Bi4FeS7 [C2/m]
functional: r2SCAN shifted to the HSE06 gap
calculated onset above band gap: 0.28 eV
onset of direct absorption at 10 per μm: 2.71 eV
direct absorption at 589 nm: 1.6 per μm
efficiency of an ideal solar cell 0.5 μm thick by direct absorption: 18.9 %

MgIn₈Ga₆ [No. 148]
functional: r²SCAN
electrons per atom (filled shells, Ga 4p): 2.2
band centre from the Fermi level (filled shells, Ga 4p): -2.93 eV

Ba₃CaIr₂O₉ [No. 164]
functional: HSE
calculated band gap: 0.00 eV

iron oxyfluoride [No. 62]
functional: r2SCAN+U
formation energy: -2.10 eV per atom